DFT results

amorphous SiO₂ slab bearing 4.1 OH per square nanometer of surface, band of the antisymmetric Si-O stretch of O bonded to two Si (mixed with the rock of CH3 bonded to N; one mode per cell) at the reacting site after the step O-H* + SiMe3(NMe2) → O-SiMe2(NMe2)* + CH4, lateral cell size 1.5 nm²
functional: r2SCAN+rVV10
remark: one small patch, and a learned potential made the glass; the product may have lower forms
mean length of the stretching bonds: 1.619 Å

otherwise H-covered Ge(110), band of the symmetric Si-Cl stretch of Cl bonded to Si (one mode per cell) at the reacting site after the step SiH2Cl2(g) → SiHCl2* + H* (at two bonded surface atoms (bare Ge and bare Ge)), 1.4 nm² cell
functional: PBEsol
remark: the product may have lower forms
mean length of the stretching bonds: 2.063 Å

Si(110) surface with all other sites capped by H, band of the Si-Cl stretch of Cl bonded to Si (one mode per cell) at the reacting site after the step SiH2Cl2(g) → SiH2Cl* + Cl* (at two bonded surface atoms (bare Ge and bare Ge)), lateral cell size 1.3 nm²
functional: r2SCAN+rVV10
remark: the product may have lower forms
mean length of the stretching bonds: 2.060 Å
Cartesian force constant between the bond's two atoms (along the bond): 14.6 eV/Å²

β-Si₃N₄(0001) (NH₂: 6.0 nm⁻², NH: 6.0 nm⁻²), band of the symmetric N-H stretch of weakly hydrogen-bonded NH2 bonded to Si (one mode per cell) at the reacting site after the step N-H* + SiMe3Cl → N-SiMe3* + HCl, lateral cell size 1.5 nm²
functional: r2SCAN+rVV10
remark: the product may have lower forms
mean length of the stretching bonds: 1.010 Å
Cartesian force constant between the bond's two atoms (along the bond): 42.1 eV/Å²
hydrogen-bond length from H to N: 2.20 Å

saturated AlN(101̄0) with one Al–NH₂ bond per topmost Al and one N–H bond per topmost N, band of the Al-N stretch of NH2 bonded to Al (mixed with the motion of the slab's own bonds; one mode per cell) at the reacting site after the step N-H* + HfCl4 → N-HfCl3* + HCl, lateral cell size 0.9 nm²
functional: HSE06-D3(BJ)
remark: the product may have lower forms
mean length of the stretching bonds: 1.816 Å

Pt(111), with a quarter layer of O in fcc hollows (2×2), band of the antisymmetric Pt-O stretch of O bonded to three Pt (8 modes per cell), lateral cell size 1.1 nm²
functional: rev-vdW-DF2
mean length of the stretching bonds: 2.036 Å

bare Ru(0001), band of the symmetric Ru-F stretch of F bonded to three Ru (one mode per cell) at the reacting site after the step MoF6 → MoF5* + F*, 1.0 nm² cell
functional: r2SCAN+rVV10
remark: the product may have lower forms
mean length of the stretching bonds: 2.245 Å
Cartesian force constant between the bond's two atoms (along the bond): 2.2 eV/Å²

surface-hydroxylated α-Al₂O₃(0001) with bridge-bonded OH at an areal density of 15.3 nm⁻², band of the Mo-O stretch of O bonded to Mo (one mode per cell) at the reacting site after the step O-H* + MoOCl4 → O-MoOCl3* + HCl, lateral cell size 1.4 nm²
functional: rev-vdW-DF2
remark: the product may have lower forms
mean length of the stretching bonds: 1.681 Å

fluorinated β-Ga2O3(010), with 2.9 terminal F and 8.7 bridging F per nm², band of the antisymmetric Ga-F stretch of F bonded to two Ga (mixed with the skeletal bend at Ga bonded to two F and three O; 4 modes per cell), 1.4 nm² cell
functional: r2SCAN+rVV10
mean length of the stretching bonds: 1.854 Å

bare monoclinic HfO2(-111), band of the C-H stretch of CH3 bonded to N (mixed with the symmetric C-H stretch of CH3 bonded to Si; the 2nd highest in wavenumber of 3 such; one mode per cell) at the reacting site after the step SiMe3(NMe2) → SiMe3* + NMe2*, 1.3 nm² cell
functional: rev-vdW-DF2
remark: the product may have lower forms
mean length of the stretching bonds: 1.104 Å

GaAs(100)-(2×2), ending in As-S pairs, band of the As-S stretch of S bonded to As and two Ga (mixed with the symmetric Ga-S stretch of S bonded to As and two Ga; one mode per cell), lateral cell size 1.3 nm²
functional: r2SCAN+rVV10
mean length of the stretching bonds: 2.358 Å
Cartesian force constant between the bond's two atoms (along the bond): 5.8 eV/Å²
share of the named motion in the band: 59 %

Si0.5Ge0.5(100)-(2×1), with one H on each dimer atom, band of the Si-H stretch of SiH bonded to three Ge (one mode per cell) at the reacting site before the step Si-H* + HfCl4 → Si-HfCl3* + HCl, 1.2 nm² cell
functional: r2SCAN+rVV10
remark: one random arrangement of the alloy
mean length of the stretching bonds: 1.492 Å
Cartesian force constant between the bond's two atoms (along the bond): 16.3 eV/Å²

hydroxylated wurtzite ZnO(0001), with 5.6 bridging OH per nm², band of the antisymmetric Si-C stretch of CH3 bonded to Si (mixed with the rock of CH3 bonded to Si; one mode per cell) at the reacting site after the step O-H* + SiMe3(NMe2) → O-SiMe3* + HNMe2, 1.1 nm² cell
functional: rev-vdW-DF2
remark: the slab has an unscreened polarization field; the product may have lower forms
mean length of the stretching bonds: 1.889 Å

clean Si0.25Ge0.75(001)-2×1, band of the Si-H stretch of SiH3 bonded to Si (one mode per cell) at the reacting site after the step SiH4(g) → SiH3* + H* (at the two atoms of one dimer (bare Si and bare Si)), lateral cell size 2.5 nm²
functional: PBEsol
remark: the product may have lower forms
mean length of the stretching bonds: 1.500 Å